Relaxed structures from a DFT study of the reaction As-Se + H2 → As-H + H-Se of one molecule with one As-Se bond in amorphous As2Se3

They can include metastable forms, forms that only their symmetry keeps from distorting, and reference structures, such as a clean host or a free molecule. Many lattices were held, and may come from another functional. Learned potentials proposed many of the starting structures, and made any amorphous part.

A cell of the film with the gas or its products, at a minimum along the reaction's path (42 As, 2 H and 63 Se atoms), relaxed in r2SCAN+rVV10:
107
Lattice="14.4986 0.0658 0.3982 0.066 14.5726 -0.5141 0.3982 -0.5143 14.3585" pbc="T T T"
Se 4.389 5.533 0.196
As 11.795 3.461 0.453
Se 7.656 3.167 0.621
As 0.906 13.834 0.555
Se 8.655 13.516 0.658
Se 12.436 7.062 0.9
As 14.507 5.921 1.381
As 8.882 8.491 1.426
Se 0.295 11.604 1.391
Se 3.156 14.064 1.364
Se 2.616 3.304 1.568
Se 10.961 1.55 1.666
Se 13.74 3.644 1.861
Se 3.954 10.291 1.918
Se 10.21 10.403 1.872
As 4.853 4.117 2.056
As 7.086 12.783 2.33
As 8.898 2.357 2.59
As 3.496 8.014 2.708
Se 1.143 8.534 2.847
As 9.707 4.716 2.907
Se 6.88 8.467 2.917
Se 5.896 0.314 3.229
Se 11.55 13.156 3.17
Se 0.13 6.462 3.32
As 5.456 10.431 3.773
As 13.823 12.546 3.819
As 2.127 3.682 3.942
Se 7.565 5.174 3.901
Se 10.228 7.783 3.886
As 2.131 -0.058 4.014
Se 4.016 5.163 4.171
Se 8.25 13.077 4.431
Se 11.152 4.449 4.811
As 8.116 7.422 4.785
Se 13.089 10.498 4.847
Se 3.516 12.977 4.776
Se 3.344 1.805 4.946
As 10.899 11.586 4.927
Se 4.302 8.689 4.951
Se 13.554 1.633 5.166
As 11.14 2.09 5.28
As 1.596 11.792 5.619
As 6.477 0.09 5.651
Se 7.568 2.228 5.756
Se 7.591 10.384 6.519
Se 11.138 13.302 6.644
As 1.85 4.486 6.905
Se 2.343 6.817 6.937
As 5.975 11.975 7.234
Se 0.701 13.485 7.16
Se 13.957 4.655 7.435
Se 10.866 6.797 7.43
Se 2.839 10.742 7.4
As 13.72 2.236 7.493
Se 11.328 2.338 7.728
Se 8.003 4.853 7.805
Se 14.003 8.759 7.775
Se 7.556 13.72 7.971
As 8.048 2.455 8.118
Se 10.679 10.074 8.104
Se 3.796 -0.08 8.406
As 12.179 11.974 8.352
As 7.733 8.932 8.495
As 0.801 7.216 8.752
As 2.367 12.763 8.761
Se 5.327 8.711 8.861
As 11.983 8.267 9.007
As 9.988 5.298 9.088
Se 5.919 2.469 9.206
Se 2.589 4.086 9.193
As 5.482 10.988 9.553
As 5.736 0.15 9.865
Se 2.136 8.693 10.123
Se 11.272 13.329 10.131
As 0.707 3.051 10.209
Se 7.769 10.643 10.188
Se 14.134 11.015 10.607
Se 9.067 6.948 10.673
Se 1.627 0.912 10.955
Se 4.82 5.899 10.951
H 3.935 2.735 11.429
As 13.375 13.218 11.354
H 4.074 3.455 11.57
Se 8.689 3.67 11.659
As 2.771 6.939 11.695
Se 12.058 5.15 11.804
As 4.173 13.463 11.859
As 6.04 7.581 12.201
Se 8.329 0.142 12.259
Se 1.125 3.953 12.42
As 9.792 5.631 12.563
Se 11.919 8.803 12.6
Se 1.981 12.685 12.684
As 13.332 6.867 12.921
As 13.894 10.238 12.891
Se 12.993 1.472 13.024
Se 5.989 12.277 12.95
Se 3.956 8.532 13.064
As 0.851 1.638 13.151
As 9.53 2.013 13.185
Se 4.693 0.993 13.316
Se 12.884 12.329 13.567
As 6.762 -0.096 14.137
Se 6.811 6.187 14.059
Se 8.001 9.364 14.092
As 9.872 10.861 14.109

A cell of the film with the gas or its products, at a minimum along the reaction's path (42 As, 2 H and 63 Se atoms), relaxed in r2SCAN+rVV10:
107
Lattice="14.4986 0.0658 0.3982 0.066 14.5726 -0.5141 0.3982 -0.5143 14.3585" pbc="T T T"
Se 4.388 5.558 0.154
As 11.801 3.508 0.389
As 1.033 13.686 0.499
Se 7.696 3.228 0.563
Se 8.61 13.524 0.675
Se 12.415 7.097 0.895
As 14.491 5.919 1.323
Se 0.343 11.489 1.339
As 8.835 8.497 1.417
Se 3.261 13.938 1.384
Se 2.573 3.329 1.466
Se 10.976 1.56 1.565
Se 10.16 10.416 1.841
Se 13.681 3.678 1.865
As 4.801 4.106 1.999
Se 3.847 10.328 2.117
As 7.109 12.756 2.386
As 8.923 2.373 2.52
As 9.688 4.749 2.842
As 3.528 7.972 2.772
Se 1.175 8.468 2.915
Se 6.837 8.488 2.912
Se 11.623 13.117 3.091
Se 5.945 0.299 3.284
Se 14.611 6.462 3.665
As 13.89 12.501 3.744
Se 7.537 5.143 3.844
As 2.081 3.674 3.871
Se 10.171 7.789 3.86
As 5.398 10.389 3.92
As 2.183 -0.05 3.987
Se 3.96 5.164 4.116
Se 8.323 13.075 4.458
Se 3.416 1.852 4.809
Se 11.105 4.504 4.767
As 8.055 7.391 4.752
Se 13.153 10.488 4.837
As 10.971 11.591 4.886
Se 3.539 13.05 4.856
Se 13.537 1.699 5.036
Se 4.315 8.561 5.044
As 11.117 2.141 5.161
As 6.53 0.056 5.698
As 1.626 11.863 5.723
Se 7.541 2.231 5.835
Se 7.682 10.343 6.525
Se 11.242 13.329 6.571
As 1.811 4.484 6.749
As 6.077 11.948 7.264
Se 0.814 13.532 7.333
As 13.688 2.221 7.378
Se 10.899 6.821 7.376
Se 2.902 10.733 7.432
Se 13.94 4.664 7.451
Se 11.304 2.358 7.602
Se 2.56 6.605 7.563
Se 14.136 8.665 7.794
Se 8.03 4.822 7.878
Se 10.768 10.099 8.046
Se 7.708 13.654 7.993
As 8.089 2.421 8.192
As 12.273 12.001 8.286
Se 2.51 2.879 8.411
Se 4.004 -0.219 8.524
As 7.827 8.894 8.493
Se 5.419 8.658 8.848
As 2.497 12.702 8.873
As 10.086 5.292 9.045
As 0.734 7.169 9.003
As 12.048 8.275 8.95
Se 6.048 2.372 9.455
As 5.571 10.928 9.572
As 0.668 2.867 9.924
As 5.94 0.016 9.991
Se 11.37 13.426 10.015
Se 7.854 10.579 10.218
Se 2.074 8.738 10.303
Se 9.206 6.943 10.645
Se 14.167 11.089 10.573
Se 1.739 0.996 11.053
Se 4.647 5.882 11.054
As 13.43 13.304 11.3
Se 1.235 4.676 11.461
Se 8.813 3.678 11.6
H 2.656 4.258 11.582
Se 12.206 5.251 11.755
As 4.23 13.389 11.808
As 2.873 7.217 12.022
As 6.195 7.47 12.081
Se 8.395 0.126 12.288
As 9.922 5.62 12.528
Se 11.912 8.899 12.575
Se 2.155 12.397 12.694
Se 13.095 1.678 12.896
As 13.353 7.01 12.945
Se 4.392 8.859 12.934
As 13.889 10.345 12.863
Se 6.059 12.326 12.975
Se 4.684 1.013 13.136
As 9.591 2.027 13.169
H 1.165 2.822 13.207
As 0.873 1.325 13.281
Se 12.855 12.433 13.502
Se 6.855 6.136 14.033
As 6.752 -0.01 14.107
Se 7.961 9.358 14.059
As 9.817 10.881 14.082

A cell of the film after the reaction (42 As, 2 H and 63 Se atoms), relaxed in r2SCAN+rVV10:
107
Lattice="14.4986 0.0658 0.3982 0.066 14.5726 -0.5141 0.3982 -0.5143 14.3585" pbc="T T T"
Se 4.391 5.55 0.154
As 11.805 3.512 0.384
As 1.026 13.672 0.491
Se 7.709 3.236 0.566
Se 8.599 13.529 0.674
Se 12.418 7.106 0.903
As 14.493 5.925 1.325
Se 0.32 11.471 1.313
As 8.821 8.496 1.414
Se 3.25 13.924 1.385
Se 2.579 3.316 1.472
Se 10.985 1.561 1.559
Se 10.146 10.414 1.844
Se 13.687 3.681 1.859
As 4.81 4.093 1.995
Se 3.849 10.312 2.108
As 7.087 12.761 2.377
As 8.936 2.376 2.521
As 9.703 4.752 2.846
As 3.522 7.963 2.776
Se 1.171 8.468 2.913
Se 6.831 8.475 2.92
Se 11.607 13.115 3.081
Se 5.933 0.305 3.291
Se 14.608 6.462 3.668
As 13.873 12.484 3.722
Se 7.55 5.14 3.846
As 2.089 3.67 3.875
Se 10.174 7.797 3.866
As 5.396 10.383 3.915
As 2.161 -0.067 3.984
Se 3.978 5.145 4.115
Se 8.301 13.052 4.451
Se 3.389 1.831 4.827
Se 11.117 4.51 4.773
As 8.062 7.387 4.758
Se 13.132 10.467 4.806
As 10.961 11.587 4.881
Se 3.516 13.032 4.857
Se 13.553 1.702 5.022
Se 4.306 8.565 5.046
As 11.134 2.147 5.165
As 6.534 0.057 5.703
Se 7.574 2.219 5.834
As 1.614 11.85 5.753
Se 7.671 10.335 6.523
Se 11.248 13.333 6.556
As 1.848 4.499 6.752
As 6.071 11.944 7.268
As 13.726 2.233 7.361
Se 13.974 4.675 7.43
Se 10.913 6.821 7.378
Se 0.814 13.533 7.355
Se 2.907 10.734 7.457
Se 11.343 2.365 7.605
Se 2.567 6.635 7.551
Se 14.14 8.678 7.792
Se 8.057 4.815 7.869
Se 10.763 10.101 8.027
Se 7.712 13.643 7.986
As 8.117 2.415 8.192
As 12.258 12.008 8.284
Se 2.543 2.924 8.447
Se 4.007 -0.219 8.524
As 7.828 8.892 8.493
As 12.05 8.29 8.946
Se 5.421 8.653 8.856
As 2.503 12.709 8.891
As 0.737 7.176 8.996
As 10.102 5.296 9.051
Se 6.067 2.369 9.439
As 5.572 10.923 9.578
As 0.674 2.885 9.921
As 5.948 0.015 9.983
Se 11.338 13.405 10.025
Se 7.858 10.58 10.214
Se 2.061 8.741 10.317
Se 9.206 6.946 10.642
Se 14.162 11.095 10.565
Se 1.736 1.003 11.041
Se 4.619 5.881 11.067
As 13.414 13.308 11.291
Se 1.215 4.68 11.488
Se 8.82 3.684 11.603
H 2.634 4.259 11.618
Se 12.205 5.263 11.765
As 4.23 13.389 11.804
As 2.853 7.221 12.041
As 6.179 7.467 12.074
Se 8.392 0.134 12.286
As 9.919 5.631 12.531
Se 11.91 8.91 12.582
Se 2.156 12.392 12.684
Se 13.095 1.684 12.889
Se 4.386 8.859 12.939
As 13.891 10.353 12.856
As 13.352 7.024 12.954
Se 6.061 12.332 12.973
Se 4.676 1.015 13.125
As 9.596 2.03 13.17
H 1.167 2.81 13.214
As 0.871 1.313 13.272
Se 12.856 12.442 13.494
Se 6.851 6.139 14.028
As 6.747 -0.002 14.099
Se 7.953 9.357 14.06
As 9.808 10.884 14.087

A cell of the film with the gas or its products, at a minimum along the reaction's path (42 As, 2 H and 63 Se atoms), relaxed in r2SCAN+rVV10:
107
Lattice="14.9012 -0.2211 -0.0206 -0.2177 14.3998 -0.0265 -0.032 -0.0269 14.0221" pbc="T T T"
As 11.028 9.725 0.099
Se 1.691 12.1 0.166
As 12.36 3.59 0.408
As 5.671 6.063 0.395
As 4.616 1.22 0.654
As 2.108 4.205 0.868
As 1.084 0.627 1.049
As 9.395 5.33 1.152
Se 1.306 6.464 1.407
Se 6.365 10.72 1.772
Se 13.582 11.849 1.782
Se 0.54 2.857 2.058
Se 4.134 3.756 2.237
Se 9.532 7.509 2.206
Se 8.418 2.451 2.342
As 4.011 10.513 2.336
As 8.749 12.617 2.403
Se 3.491 0.028 2.719
Se 10.892 13.818 2.706
As 7.19 7.498 2.757
As -0.133 10.184 2.801
As 6.712 0.917 2.997
Se 12.658 8.868 3.04
Se 4.079 8.311 3.344
As 10.609 2.669 3.428
As 13.236 6.543 3.469
Se 0.736 6.867 3.656
Se 9.365 10.648 3.703
As 7.131 9.758 3.847
As 3.421 2.087 3.916
Se 14.77 0.129 4.205
Se 7.458 13.519 4.208
Se 13.59 3.483 4.539
Se 3.923 11.509 4.538
Se 10.864 0.629 4.733
As 7.36 5.985 4.775
Se 5.641 1.919 4.912
Se 0.225 11.297 4.925
As 13.247 12.611 4.917
Se 10.079 4.32 5.083
Se 5.089 6.184 5.5
As 4.302 9.342 5.565
Se 12.852 6.702 5.844
As 13.858 1.518 5.904
Se 8.677 7.639 6.035
As 12.229 4.441 6.255
Se 2.026 9.091 6.378
Se 11.966 9.846 6.502
Se 1.212 2.292 6.779
Se 2.057 5.485 6.941
Se 2.524 13.453 6.938
As 8.522 0.907 7.037
As 4.957 4.224 6.992
Se 7.334 3.853 7.325
Se 13.276 13.184 7.278
Se 9.21 13.072 7.439
Se 5.774 11.655 7.564
As 13.704 10.827 7.875
Se 10.304 2.232 7.983
As 7.423 7.987 8.071
As 0.553 4.093 8.235
As 2.255 7.555 8.227
As 1.386 0.121 8.623
As 11.084 8.951 8.567
Se 8.82 9.854 8.689
As 3.994 12.713 8.713
Se -0.07 7.772 8.827
Se 6.976 0.678 8.909
As 7.449 12.764 9.016
Se 4.842 5.241 9.169
Se 3.16 1.604 9.532
As 2.664 10.772 9.514
As 7.097 4.52 9.657
Se 8.409 6.548 9.726
Se 12.259 10.64 9.829
Se 13.208 1.457 9.87
As 10.838 0.997 9.985
Se 0.935 12.301 10.115
Se 1.683 3.279 10.231
As 12.82 3.714 10.701
As 0.385 8.699 11.037
H 1.113 0.469 11.248
H 0.387 0.604 11.373
As 10.457 3.062 11.394
Se 4.033 10.817 11.548
As 4.037 7.468 11.689
As 9.315 12.027 11.709
Se 13.226 7.509 11.767
As 6.385 -0.071 11.933
Se 1.696 6.9 11.994
Se 9.953 8.764 12.172
Se 4.61 5.203 12.33
As 2.952 12.873 12.335
Se 8.082 10.116 12.594
Se 6.214 2.111 12.714
Se 14.04 3.65 12.756
Se 8.334 13.91 12.873
Se 2.564 1.471 13.362
Se 10.887 1.921 13.439
Se 7.771 5.611 13.389
Se 11.073 12.081 13.398
As 14.208 12.069 13.461
Se 13.953 0.031 13.647
Se 11.201 5.556 13.65
Se 4.98 8.308 13.761
Se 4.924 13.198 13.841
Se 13.168 8.587 13.861

A cell of the film with the gas or its products, at a minimum along the reaction's path (42 As, 2 H and 63 Se atoms), relaxed in r2SCAN+rVV10:
107
Lattice="14.9012 -0.2211 -0.0206 -0.2177 14.3998 -0.0265 -0.032 -0.0269 14.0221" pbc="T T T"
Se 13.105 8.529 0.002
As 10.945 9.689 0.166
Se 1.681 11.916 0.22
As 12.34 3.58 0.422
As 5.646 5.9 0.411
As 4.579 1.241 0.642
As 1.061 0.539 0.853
As 1.985 4.182 0.867
As 9.36 5.297 1.142
Se 1.204 6.454 1.442
Se 13.562 11.983 1.709
Se 6.226 10.808 1.832
Se 0.442 2.727 1.962
Se 9.486 7.498 2.185
Se 3.986 3.701 2.256
Se 8.274 2.544 2.439
As 8.652 12.665 2.425
Se 3.363 -0.023 2.627
As 3.908 10.796 2.585
As 7.152 7.498 2.726
As 14.719 10.087 2.73
Se 10.825 13.82 2.757
As 6.603 0.951 3.044
Se 12.588 9.02 3.06
As 10.522 2.7 3.454
As 13.118 6.675 3.481
Se 3.927 8.536 3.462
Se 0.617 6.938 3.67
Se 9.266 10.676 3.681
As 7.046 9.747 3.839
As 3.233 2.008 3.879
Se 14.741 0.185 4.228
Se 7.385 13.573 4.249
Se 13.491 3.511 4.473
Se 10.81 0.661 4.762
As 7.33 6.023 4.757
Se 4.03 11.681 4.82
Se 5.423 1.86 4.95
Se 0.25 11.394 4.856
As 13.252 12.687 5.006
Se 10.024 4.37 5.1
Se 5.019 6.199 5.334
As 4.265 9.437 5.712
As 13.892 1.617 5.926
Se 12.773 6.783 5.864
Se 8.592 7.718 6.02
As 12.196 4.495 6.228
Se 11.733 9.982 6.432
Se 1.993 9.331 6.602
Se 1.202 2.468 6.737
Se 1.996 5.702 6.788
As 8.515 0.931 7.047
As 4.853 4.37 6.973
Se 7.221 3.855 7.284
Se 9.22 13.094 7.407
Se 13.418 13.168 7.367
Se 2.724 13.811 7.514
As 13.595 10.752 7.79
Se 5.802 11.542 7.818
Se 10.289 2.263 8
As 0.412 4.343 7.993
As 7.389 7.99 8.105
As 2.224 7.609 8.283
As 10.998 8.931 8.475
Se 8.775 9.846 8.769
Se 6.983 0.664 8.941
Se 4.908 5.641 9.035
Se -0.084 7.739 8.967
H 1.096 12.627 9.059
As 4.163 12.699 9.079
As 7.55 12.782 9.071
As 1.929 0.62 9.373
Se 3.337 2.564 9.542
As 7.017 4.596 9.597
As 2.962 10.569 9.632
Se 8.476 6.514 9.662
Se 13.277 1.568 9.806
Se 12.225 10.534 9.795
As 10.938 0.982 9.947
Se 1.544 3.945 10.11
Se 0.849 11.652 10.167
H 2.565 14.251 10.375
As 12.791 3.763 10.732
As 0.339 8.603 11.218
As 10.457 2.983 11.414
As 3.975 7.403 11.817
Se 4.135 10.65 11.768
As 9.315 11.989 11.759
Se 13.157 7.449 11.896
As 6.416 -0.07 11.968
Se 1.646 6.851 12.218
Se 9.919 8.737 12.21
Se 4.602 5.12 12.319
As 3.006 12.696 12.461
Se 8.051 10.093 12.647
Se 6.251 2.104 12.775
Se 14.026 3.609 12.776
Se 8.359 13.895 12.906
Se 14.228 -0.123 13.076
Se 2.566 1.429 13.251
Se 7.753 5.573 13.378
As 14.225 11.919 13.378
Se 11.085 12.031 13.435
Se 10.915 1.86 13.468
Se 11.142 5.506 13.612
Se 4.949 8.161 13.901
Se 4.937 13.21 13.896

A cell of the film after the reaction (42 As, 2 H and 63 Se atoms), relaxed in r2SCAN+rVV10:
107
Lattice="14.9012 -0.2211 -0.0206 -0.2177 14.3998 -0.0265 -0.032 -0.0269 14.0221" pbc="T T T"
Se 13.104 8.529 0.002
As 10.945 9.69 0.162
Se 1.688 11.914 0.212
As 12.342 3.569 0.429
As 5.647 5.901 0.41
As 4.585 1.243 0.651
As 1.068 0.536 0.846
As 1.986 4.179 0.871
As 9.351 5.296 1.143
Se 1.208 6.453 1.444
Se 13.566 11.993 1.69
Se 6.227 10.813 1.839
Se 0.447 2.719 1.966
Se 9.487 7.493 2.192
Se 3.993 3.697 2.252
Se 8.282 2.52 2.436
As 8.661 12.661 2.44
Se 3.353 -0.023 2.633
As 3.91 10.797 2.587
As 7.15 7.501 2.726
As 14.72 10.097 2.713
Se 10.832 13.817 2.773
As 6.607 0.935 3.055
Se 12.59 9.029 3.055
As 10.522 2.695 3.459
As 13.122 6.683 3.474
Se 3.928 8.535 3.462
Se 0.619 6.949 3.668
Se 9.268 10.668 3.693
As 7.045 9.746 3.845
As 3.235 2.009 3.882
Se 14.734 0.184 4.231
Se 7.396 13.566 4.267
Se 13.497 3.516 4.472
Se 10.813 0.663 4.775
As 7.326 6.021 4.754
Se 0.258 11.4 4.838
Se 4.021 11.679 4.824
Se 5.427 1.858 4.952
As 13.253 12.682 5.01
Se 10.024 4.37 5.099
Se 5.016 6.203 5.336
As 4.248 9.432 5.716
As 13.884 1.618 5.927
Se 12.77 6.79 5.856
Se 8.592 7.713 6.019
As 12.197 4.502 6.224
Se 11.721 9.987 6.423
Se 1.971 9.321 6.593
Se 1.196 2.456 6.744
Se 1.988 5.692 6.787
As 4.849 4.37 6.971
As 8.515 0.94 7.055
Se 7.22 3.865 7.286
Se 9.232 13.11 7.423
Se 13.431 13.154 7.371
Se 2.713 13.809 7.526
As 13.591 10.736 7.784
Se 5.818 11.575 7.792
Se 10.286 2.281 8
As 0.407 4.335 7.996
As 7.378 7.995 8.095
As 2.207 7.602 8.278
As 10.986 8.929 8.463
Se 8.767 9.85 8.76
Se 6.991 0.677 8.955
Se 4.894 5.632 9.039
Se -0.102 7.723 8.963
H 1.124 12.597 9.008
As 4.173 12.701 9.074
As 7.553 12.793 9.079
As 1.919 0.616 9.39
Se 3.329 2.558 9.547
As 7.011 4.603 9.601
As 2.98 10.563 9.625
Se 8.457 6.528 9.667
Se 13.275 1.578 9.801
Se 12.222 10.523 9.789
As 10.934 0.999 9.945
Se 1.538 3.944 10.115
Se 0.863 11.645 10.135
H 2.555 14.247 10.391
As 12.796 3.771 10.736
As 0.323 8.6 11.208
As 10.46 2.997 11.417
As 3.967 7.407 11.822
Se 4.134 10.643 11.766
As 9.317 11.986 11.755
Se 13.146 7.443 11.898
As 6.422 -0.061 11.979
Se 1.637 6.857 12.217
Se 9.923 8.734 12.207
Se 4.588 5.121 12.327
As 3.02 12.698 12.462
Se 8.055 10.09 12.647
Se 6.261 2.111 12.798
Se 14.027 3.608 12.782
Se 8.366 13.892 12.909
Se 14.249 -0.124 13.05
Se 2.577 1.434 13.254
Se 7.756 5.593 13.372
As 14.233 11.92 13.36
Se 11.094 12.03 13.424
Se 10.917 1.859 13.462
Se 11.147 5.502 13.63
Se 4.94 8.16 13.911
Se 4.945 13.209 13.9

A cell of the film with the gas or its products, at a minimum along the reaction's path (42 As, 2 H and 63 Se atoms), relaxed in r2SCAN+rVV10:
107
Lattice="14.4986 0.0658 0.3982 0.066 14.5726 -0.5141 0.3982 -0.5143 14.3585" pbc="T T T"
Se 6.854 10.354 0.118
Se 4.372 5.556 0.313
As 11.872 3.445 0.481
Se 7.79 3.301 0.604
As 1.001 13.847 0.553
Se 8.416 13.747 0.698
Se 12.571 6.973 0.879
As 0.109 5.781 1.092
As 8.318 8.703 1.218
Se 0.332 11.628 1.349
Se 3.268 14.075 1.353
Se 11.005 1.525 1.654
Se 2.685 3.224 1.666
Se 9.864 10.465 1.703
Se 13.835 3.547 1.866
Se 3.808 10.228 1.962
As 4.925 4.067 2.1
As 6.787 13.077 2.355
As 8.957 2.382 2.57
As 3.324 8.012 2.845
As 9.811 4.728 2.894
Se 0.982 8.52 2.896
Se 6.681 8.355 3.054
Se 11.493 13.087 3.051
Se 5.862 0.684 3.385
As 2.217 14.356 3.49
Se 10.263 7.823 3.627
Se 14.556 6.484 3.825
As 5.376 10.41 3.778
As 13.766 12.56 3.752
Se 7.697 5.162 3.942
As 2.144 3.676 4.002
Se 4.148 5.006 4.251
Se 8.075 13.056 4.397
As 8.307 7.434 4.742
Se 3.676 12.919 4.741
Se 11.301 4.434 4.766
Se 13.058 10.494 4.778
As 10.856 11.548 4.835
Se 13.696 1.611 5.052
Se 3.064 1.696 5.149
Se 4.105 8.817 5.067
As 11.281 2.07 5.207
As 1.826 11.592 5.59
As 6.504 0.198 5.768
Se 7.8 2.201 5.855
Se 7.597 10.361 6.526
Se 11.08 13.284 6.544
Se 2.539 6.722 7.034
Se 0.793 13.32 7
As 2.152 4.367 7.089
Se 11.131 6.753 7.314
As 6.021 11.964 7.283
As 13.912 2.06 7.406
Se 14.252 4.47 7.503
Se 3.01 10.722 7.491
Se 11.523 2.301 7.645
Se 14.205 8.784 7.696
Se 8.218 4.823 7.808
Se 10.778 10.027 7.981
Se 7.603 13.745 7.965
As 8.203 2.446 8.223
As 12.185 11.999 8.244
Se 3.83 -0.044 8.359
As 7.848 8.947 8.521
As 0.898 7.207 8.731
As 2.401 12.788 8.723
As 12.155 8.278 8.896
As 10.267 5.241 8.985
Se 5.464 8.716 9.002
Se 6.002 2.511 9.195
Se 2.768 4.041 9.429
As 5.628 11.012 9.637
As 5.759 0.193 9.827
Se 11.253 13.3 10.047
Se 2.225 8.64 10.167
Se 7.951 10.702 10.165
As 0.792 3.114 10.344
Se 9.39 6.915 10.519
Se 14.218 11.059 10.499
Se 1.536 0.852 10.919
Se 4.972 5.824 10.989
As 13.333 13.184 11.324
Se 8.897 3.731 11.617
As 2.915 6.855 11.7
As 4.046 13.677 11.675
Se 12.327 5.088 11.767
Se 8.258 0.277 12.239
As 6.179 7.514 12.27
As 10.079 5.659 12.467
Se 1.379 3.831 12.572
H 8.942 8.744 12.604
H 9.69 8.678 12.627
Se 12.279 8.704 12.558
Se 1.976 12.721 12.647
As 14.109 10.273 12.801
Se 5.879 12.57 12.811
As 13.63 6.757 12.94
Se 4.548 1.271 13.019
Se 13.052 1.5 13.027
Se 4.098 8.48 13.047
As 0.903 1.51 13.184
As 9.611 2.045 13.177
Se 12.771 12.178 13.468
As 6.586 0.199 14.024
Se 6.854 6.07 14.124
As 9.329 11.074 14.098

A cell of the film with the gas or its products, at a minimum along the reaction's path (42 As, 2 H and 63 Se atoms), relaxed in r2SCAN+rVV10:
107
Lattice="14.4986 0.0658 0.3982 0.066 14.5726 -0.5141 0.3982 -0.5143 14.3585" pbc="T T T"
As 9.459 11.378 -0.109
Se 4.438 5.469 0.264
As 11.876 3.421 0.497
As 0.987 13.818 0.536
Se 7.765 3.176 0.61
Se 8.568 13.535 0.655
Se 12.466 6.964 0.992
Se 3.255 14.039 1.318
As 8.785 8.457 1.429
Se 0.337 11.597 1.361
As 14.556 5.86 1.473
Se 2.693 3.245 1.611
Se 11.024 1.492 1.663
Se 13.811 3.566 1.913
Se 3.962 10.232 1.863
Se 10.057 10.368 2.032
As 4.936 4.053 2.115
As 7.011 12.839 2.341
As 8.968 2.318 2.582
As 3.417 8.003 2.712
Se 1.07 8.523 2.842
As 9.764 4.691 2.909
Se 6.788 8.325 2.935
Se 11.522 13.095 3.113
Se 5.926 0.405 3.27
Se 0.158 6.426 3.407
As 2.269 14.44 3.46
As 5.462 10.362 3.73
As 13.81 12.55 3.765
Se 7.606 5.08 3.904
Se 10.196 7.731 3.925
As 2.173 3.644 3.968
Se 4.09 5.087 4.22
Se 8.207 13.029 4.437
Se 3.631 12.916 4.713
Se 11.193 4.447 4.827
As 8.091 7.335 4.803
Se 13.119 10.511 4.842
As 10.922 11.584 4.945
Se 3.322 1.737 4.998
Se 4.204 8.716 4.951
Se 13.595 1.603 5.174
As 11.18 2.086 5.27
As 1.707 11.692 5.514
As 6.509 0.1 5.695
Se 7.685 2.193 5.837
Se 7.572 10.307 6.533
Se 11.198 13.364 6.586
Se 2.293 6.756 6.91
As 1.914 4.405 6.986
Se 0.74 13.421 6.968
As 5.948 11.898 7.215
Se 2.847 10.696 7.39
As 13.726 2.106 7.521
Se 14.024 4.517 7.539
Se 10.881 6.86 7.464
Se 11.337 2.336 7.713
Se 14.009 8.803 7.786
Se 8.048 4.843 7.875
Se 7.531 13.649 7.949
Se 10.695 10.186 8.084
As 8.08 2.446 8.216
As 12.262 12.056 8.289
Se 3.778 -0.106 8.354
As 7.719 8.892 8.538
As 0.77 7.201 8.732
As 2.317 12.748 8.677
Se 5.317 8.617 8.862
As 11.971 8.375 9.021
As 10.054 5.33 9.121
Se 5.892 2.431 9.21
Se 2.661 4.07 9.295
As 5.406 10.913 9.527
As 5.711 0.102 9.825
Se 11.532 13.629 9.973
Se 2.156 8.621 10.111
Se 7.678 10.619 10.215
As 0.763 3.092 10.322
Se 14.069 10.985 10.591
Se 9.143 6.95 10.734
Se 1.638 0.889 10.933
Se 4.836 5.754 10.991
H 10.584 11.317 11.206
H 10.485 10.578 11.272
As 13.498 13.234 11.369
Se 8.794 3.659 11.663
As 2.774 6.83 11.653
As 4.103 13.546 11.719
Se 12.163 5.16 11.839
Se 8.321 0.148 12.224
As 6.031 7.48 12.21
Se 1.349 3.873 12.534
As 9.89 5.607 12.598
Se 1.995 12.65 12.654
Se 11.968 8.742 12.756
Se 5.917 12.395 12.833
As 13.885 10.271 12.913
Se 13.091 1.502 13.025
As 13.413 6.842 13.041
Se 4.645 1.128 13.085
Se 3.936 8.399 13.071
As 0.949 1.551 13.179
As 9.6 1.966 13.169
Se 12.809 12.343 13.532
As 6.673 0.016 14.029
Se 6.849 6.117 14.067
Se 7.992 9.35 14.089
